Computed values

clean (110) surface of tungsten, tris(dimethylamino)silane adsorbed, 1.13 nm² supercell, gas pressure 10 Pa; transition-state theory on r²SCAN+rVV10; log10 of the equilibrium site occupancy (fraction of sites) by the intact molecule at 250 °C, neglecting reactions: 0.0
HfO2(-111) (monoclinic, hydroxylated, 2.3 terminal OH nm⁻² + 2.3 bridging OH nm⁻²), surface Hf atom (bonded to 6 O, and to O of the adsorbate; 1.8 Å below the adsorbate-free surface's top heavy atom) beside intact adsorbed iPrOH, θ = 0.76 nm⁻²; r²SCAN on r²SCAN+rVV10 geometries; ground-state q_Bader(Hf): 2.67 e; atoms-in-molecules (AIM) charge on Hf with the core vacancy present and its charge counted: 2.81 e
overlayer of SiH3 on the Si-terminated hexagonal MoSi2(10-11) surface, slab area 1.07 × 10⁻¹⁴ cm² per cell; optB88-vdW//rev-vdW-DF2 (remark: not checked against measurements); E_form per adsorbate (mean, 0.9 nm⁻², reference states SiH4(g), H2(g)): -0.71 eV; E_form per adsorbate (mean, 2.8 nm⁻², reference states SiH4(g), H2(g)): -0.54 eV; E_form per adsorbate (mean, 3.7 nm⁻², reference states SiH4(g), H2(g)): -0.53 eV
Zn_i in amorphous SiO2, EF = Eg/2 above the VBM; HSE06 on r²SCAN geometries (remark: not checked against measurements; a learned potential made the glass; no lower charge was tried); thermodynamically stable charge state: 0.00 e
bare TiN(100), reaction [C6H18NSi2]* + Ru(EtCp)2 → EtCp* + [C6H18NSi2]Ru(EtCp)* (Ru(EtCp)2 = bis(ethylcyclopentadienyl)ruthenium) at a full inhibitor layer of hexamethyldisilazane (bound by SiMe3(NHSiMe3) → Si2C6H18N* + ½ H2; 1.7 per nm²), less one molecule per cell,, 1.78 nm² cell, gas at 10 Pa; transition-state theory on r²SCAN+rVV10 (remark: not checked against measurements; from a constrained structure, not a true saddle; its electronic state is in doubt; the final products' energy is unknown; with estimated vibrations); log10 of the net rate per site in s⁻¹ at 150 °C, for this reaction in the absence of competing ones: -29.3; log10 of the net rate per site in s⁻¹ at 250 °C, for this reaction in the absence of competing ones: -23.4; log10 of the net rate per site in s⁻¹ at 350 °C, for this reaction in the absence of competing ones: -19.8
4H-SiC (#186), Co_i defect, 4H polytype, charge +1, spin 1, about C3v symmetry, nucleus: Si with 4 C at 1.81 to 1.98 Å and 1 Co at 2.12 Å, 2.12 Å from the atom with the most spin, mean of 3 alike; hybrid DFT (HSE06) (remark: the isotropic part lacks core polarization); ²⁹Si A-tensor principal component of least magnitude: 3.37 MHz; ²⁹Si principal hyperfine coupling constant (intermediate in magnitude): 3.89 MHz; ²⁹Si principal hyperfine coupling constant of largest magnitude: 5.81 MHz
face-centred cubic Ir(111) contact with a 4-atomic-layer rocksalt-structure TaN(001) interlayer, stack listed bottom to top, 15:10:15 surface unit cells, maximum strain 1.5%, twist between close-packed rows of successive crystals 4° then 4°, leads twinned; DFT (r2SCAN) (remark: an idealized interface); interfacial interlayer distance at the upper TaN/Ir interface: 2.57 Å; closest N-Ir approach between the TaN and the upper Ir: 2.93 Å; closest Ta-Ir approach between the TaN and the upper Ir: 2.38 Å
first transition state in the aqueous cleavage of the Si-Si bond of Si(GeH3)(SiH3)(OH)-SiH3 (a cluster model of SiGe) by OH⁻, 3 further explicit waters, etchant at 1 mol/L, associative path; at this point: Si-O forms; ωB97M-V/SMD//B3LYP-D4; Wiberg bond index (WBI) for the Si-Si bond to the departing group: 0.95; intrinsic atomic orbital partial charge on the central silicon atom: 0.63 e; IAO partial charge of the leaving silicon atom: 0.36 e; Si-O Wiberg bond order (forming bond): 0.15
gas-phase abstraction from PtCl2(CO)2 by SiH3 to form PtCl(CO)2 and SiH3Cl; transition-state theory with Eckart tunneling on ωB97M-V//ωB97X-D3(BJ) (remark: not checked against measurements; in ωB97M-V at 300 °C it's limited by collisions, so only an upper bound; overstated, as the saddle lies below the reactants; strong spin-orbit coupling is left out); log10(k∞/cm³ molecule⁻¹ s⁻¹) at 100 °C: -9.4; log10(k∞/cm³ molecule⁻¹ s⁻¹) at 200 °C: -9.3; log10(k∞/cm³ molecule⁻¹ s⁻¹) at 300 °C: -9.3; log10(k∞/cm³ molecule⁻¹ s⁻¹) at 400 °C: -9.4
theta-Al2O3 (C2/m), interstitial H, in the lowest form on its migration path; hybrid DFT (HSE06) (remark: not checked against measurements); relaxation volume in charge state +1 with the Fermi level at the valence band maximum: 2.5 Å^3; relaxation volume for q = +1, EF at the CBM: 9.8 Å^3
gas-phase reaction Bi(NMe2)3 → Bi(NMe2)2 + NMe2; a collision-limit estimate on r²SCAN-D4//PBE0-D3(BJ) (remark: not checked against measurements); upper-limit estimate of log10(k∞ / s⁻¹) at T = 200 °C: 1.8; upper-limit estimate of log10(k∞ / s⁻¹) at T = 300 °C: 5.0; upper-limit estimate of log10(k∞ / s⁻¹) at T = 400 °C: 7.3
gas-phase dissociative ionization e⁻ + C2HF3 → CF2=CH⁺ + F + 2 e⁻, parent molecule: trifluoroethylene; ωB97M-V//ωB97X-D3(BJ) (remark: a ground state's spin is unsure); reaction threshold energy from thermochemistry at 0 K: 15.29 eV
In-Ga-Zn oxide (amorphous, 2:1:1 metal atomic ratio), O atom (bonded to 2 In and 2 Zn at 1.98 to 2.15 Å), pristine structure from quench run 2; HSE06 on r²SCAN geometries (remark: such values missed their lab check; a learned potential made the glass); ¹⁷O quadrupolar coupling constant C_Q: -1.55 MHz
interstitial N at the Σ9 (221)[1-10] symmetric tilt grain boundary in CsCl-type RuAl, 1.25 solute atoms per nm²; r²SCAN + Landauer transport (remark: this method missed its lab check on pure metals' clean boundaries; may not be converged); added area-specific resistance vs. the undoped boundary: 0.133 fΩ m²; Sharvin-corrected specific resistance: 0.983 fΩ m²; electron reflection coefficient R (mean): 57.5 %; Landauer–Büttiker conductance per unit area: 0.5854 ×10¹⁵ S/m²
GaN, Fe_i defect; DFT (r2SCAN); minimum Fe–N interatomic distance in charge state +3: 1.94 Å; minimum Fe–N interatomic distance in charge state +2: 1.92 Å; minimum Fe–N interatomic distance in charge state +1: 2.07 Å; minimum Fe–N interatomic distance in charge state 0: 1.97 Å
gaseous RuI(CO)4⁻, singlet, anion of: tetracarbonyliodoruthenium; ωB97X-D3(BJ); zero-point energy: 0.921 eV